DFT results

We ran HSE06 on a Ni_Zr center in monoclinic zirconium dioxide [P2₁/c] (charge -2, spin 1, about C1 symmetry, nucleus: Zr with 7 O at 1.97 to 2.33 Å, 3.8 Å from the atom with the most spin) (remark: hardly checked against measurements for such a metal; the isotropic part is numerically unsure by about 3 MHz; the isotropic part lacks core polarization) and found that its principal ⁹¹Zr hyperfine value (smallest in size) is -3.82 MHz, its principal ⁹¹Zr hyperfine value (middle in size) is -4.17 MHz and its principal ⁹¹Zr hyperfine value (largest in size) is -5.25 MHz.

We ran HSE06 on Al on Hf's site next to F on O's site in HfZrO4 [Pc] (polar orthorhombic phase, Hf and Zr in alternate (001) planes, charge -1, spin 1/2, on the O site with 2 Hf and 1 Zr at a mean 2.11 Å, about C1 symmetry, nucleus: Zr with 6 O at 2.05 to 2.25 Å and 1 F at 2.56 Å, with the most spin) (remark: hardly checked against measurements for such a metal; much of the isotropic part may be the PAW potential's error; the isotropic part is numerically unsure by about 3 MHz; the orbital term is left out, and may be large; the isotropic part lacks core polarization) and found that its principal ⁹¹Zr hyperfine value (smallest in size) is 16.0 MHz, its principal ⁹¹Zr hyperfine value (middle in size) is 63.8 MHz and its principal ⁹¹Zr hyperfine value (largest in size) is 68.5 MHz.